r2SCAN predicts that CuMn2IO6 [R3] has a net moment of 0.8 μB/atom.
BEEF-vdW predicts that cobalt [R-3m, #166] has a net moment of 1.6 μB/atom. In experiments on Co (P63/mmc), the saturation moment per atom is 1.72 μB (extrapolated to 0 K).